First-principles data

orthorhombic Ti-Co-Cu compound Ti6Co5Cu (Immm), (001)-oriented surface, 18.8 Å thick film; DFT (r2SCAN) (remark: doubtful); average DOS within approximately ±0.2 eV of the Fermi level 0.664 states/eV per atom; spin polarization ratio near the Fermi energy 27.99 %; maximum local spin moment 1.443 Bohr magnetons
Sc5Ag4Al (P4/mmm); DFT (r2SCAN); average DOS within approximately ±0.2 eV of the Fermi level 0.654 states/eV per atom
tetragonal platinum palladium germanide Pt4Pd5Ge4 (I4/m), (101)-oriented surface, 11.1 Å thick film; hybrid DFT (HSE06); average DOS within approximately ±0.2 eV of the Fermi level 0.294 states/eV per atom
Sr-Ag-Cu compound SrAgCu, film, in (11-20) orientation,, thickness: approx. 11 Å; hybrid DFT (HSE06) (remark: doubtful); average DOS within approximately ±0.2 eV of the Fermi level 0.340 states/eV per atom
rhombohedral Ba-Pd-Ni-Ga compound BaPdNiGa (R3m), (11-20)-oriented surface, 6.4 Å thick film; DFT (LDA); average DOS within approximately ±0.2 eV of the Fermi level 0.553 states/eV per atom
Li2IrCl6 (R-3), sheet, 2 layers; optB86b-vdW; average DOS within approximately ±0.2 eV of the Fermi level 0.727 states/eV per atom; spin polarization ratio near the Fermi energy -62.42 %
monoclinic Mg-Sn compound MgSn2 (C2/m); v2-sregTM; average DOS within approximately ±0.2 eV of the Fermi level 0.440 states/eV per atom
MgPd5Ag4 (P4/mmm), (110) surface, 6.7 Å film; DFT (r2SCAN) (remark: doubtful: the cells may differ in a second way, such as a distortion that only some of them made, so their differences needn't come from the stated change); average DOS within approximately ±0.2 eV of the Fermi level 0.237 states/eV per atom
orthorhombic Ba-Au-Cu compound Ba2AuCu (Amm2); BLYP; average DOS within approximately ±0.2 eV of the Fermi level 0.712 states/eV per atom; mean Fermi velocity ⟨vF⟩ 4.413 10⁵ m/s
tetragonal Fe-Co compound Fe3Co (P4/nmm); DFT (r2SCAN); average DOS within approximately ±0.2 eV of the Fermi level 0.376 states/eV per atom; spin polarization ratio near the Fermi energy -31.56 %; maximum local spin moment 2.932 Bohr magnetons
trigonal palladium nickel antimonide Pd2NiSb6 (P-31m), (10-10)-oriented surface, 22.9 Å thick film; WC; average DOS within approximately ±0.2 eV of the Fermi level 0.507 states/eV per atom
Al, film, in (001) orientation,, t ≈ 12 Å, outermost Al atoms replaced with Ni; DFT (LDA); average DOS within approximately ±0.2 eV of the Fermi level 0.567 states/eV per atom
tetragonal Mg-Hf-Ir compound MgHf2Ir3 (P4/mmm); DFT-PBEsol (remark: doubtful); average DOS within approximately ±0.2 eV of the Fermi level 0.457 states/eV per atom
monoclinic lanthanum yttrium antimonide La5YSb6 (C2/m), (010)-oriented surface, 13.6 Å thick film; DFT-PBEsol; average DOS within approximately ±0.2 eV of the Fermi level 0.289 states/eV per atom
monoclinic niobium cobalt silicide Nb2CoSi2 (C2/m); SG4; average DOS within approximately ±0.2 eV of the Fermi level 0.548 states/eV per atom
orthorhombic Ta-V-Ga compound TaV4Ga3 (Immm); hybrid DFT (HSE06); average DOS within approximately ±0.2 eV of the Fermi level 0.389 states/eV per atom